DFT results

ScSbNi2O6 [R3], (11-20)-plane biaxial strain: -1.5% / EV93 (remark: not the ground state) / calculated energy gap 1.3 eV
gold gallium telluride AuGaTe2 [I-42d], ε_[110] = +3.6%, uniaxial / MACE-MPA-0 (machine-learned potential) (remark: without LO-TO splitting) / maximum zone-center phonon frequency (no LO-TO splitting) 176 cm⁻¹
Au2AgZn intermetallic [P4/mmm], under 12 GPa pressure / PBEsol / atomic volume 15 Å³ per atom
IrZn2 intermetallic [P-62m] / PET-MAD-S 1.6 (machine-learned potential) / formation energy per atom -0.2 eV atom⁻¹
titanium palladium silicide Ti2PdSi2 [Immm] / PET-OMat-S (machine-learned potential) / lowest zone-center optical phonon frequency (negative if imaginary) 137.4 cm⁻¹
Ge2BiSbS5 [Cm] / PBEsol / formation energy per atom -0.3 eV atom⁻¹
PtSiS [Pca21] / PET-MAD-S 1.6 (machine-learned potential) / B_0 138 GPa
cobalt germanide Co3Ge [Pm-3m] / PBEsol / magnetic moment per atom 0.7 μB/atom